DFT results

ordered GaP0.5Sb0.5 in R3m, (11-20) surface, thickness t = 4.1 Å | GGA-PBE | CBM depth below vacuum 3.7 eV
MgO, (001) surface, thickness t = 8.4 Å | r²SCAN | CBM depth below vacuum 1.2 eV [experimental value: MgO (rocksalt, Fm-3m): electron affinity 0.85 eV (300 K)]
TlTaS3 in Pnma, (010) surface, thickness t = 3.5 Å | LAK | CBM depth below vacuum 5.0 eV
orthorhombic LiMgN, (001) surface, thickness t = 10.0 Å | GGA-PBEsol | CBM depth below vacuum 2.5 eV
CdZn2Se3 in P3m1, (11-20) surface, thickness t = 8.1 Å | HSE06@PBE | CBM depth below vacuum 3.6 eV
HfPt2Se6 in C2/m, sheet, 1-layer-thick film | GGA-PBE | CBM depth below vacuum 4.5 eV
InTe in I4/mcm, (101) surface, thickness t = 5.4 Å | GGA-PBE | CBM depth below vacuum 4.1 eV
zincblende Si0.5Ge0.5, (110) surface, 7.8 Å film with H-terminated surfaces | rSCAN | CBM depth below vacuum 3.3 eV
BiSbTe3 in R3m, sheet, 3L | PBE+D3 (remark: doubtful) | CBM depth below vacuum 4.4 eV
Sb4Se5S, sheet | HSEsol | CBM depth below vacuum 4.6 eV
Hf2ZrS6 in P-31m, sheet, 4 layers | LDA | CBM depth below vacuum 5.6 eV
Bi2OS2 in P4/nmm, sheet, 2L | optB86b-vdW (remark: doubtful: the k-points may have missed a band edge, or a crossing of bands) | CBM depth below vacuum 4.5 eV